First-principles data

hydroxylated ZrO2(-111) in the monoclinic phase, with 4.5 bridging OH/nm², inhibitor layer of butylphosphonic acid (bound by BuPO3H2 + OH* → PC4H10O3* + H2O), 1.33 nm² periodic slab, molecular surface concentration 0.8 nm⁻² | r²SCAN+rVV10 | mean length of the O-Zr bonds to the surface 2.20 Å | mean Bader charge of a molecule's largest adsorbed fragment -0.76 e | change in the cell's dipole moment from the uninhibited surface (positive if its positive end points outward) 0.09 e Å